- amorphous-phase InGaZnO4, O atom (of a hydroxyl; neighbours Zn at 1.91 Å (which has 4 O), Ga at 2.13 Å (5 O), In at 2.31 Å (6 O); H at 0.979 Å; 0.98 Å from the defect) at interstitial H (charge +1; as a hydroxyl; nearest metals Zn at 2.2 Å, In at 2.5 Å, In at 2.6 Å, Ga at 2.6 Å and In at 2.7 Å): r2SCAN with half a core hole (remark: such values missed their lab check; a learned potential made the glass) shift in the O K-edge absorption threshold with respect to the same atom without the defect 2.28 eV, centre-of-gravity shift of the O K-edge absorption spectrum with respect to the same atom in the defect-free cell 1.18 eV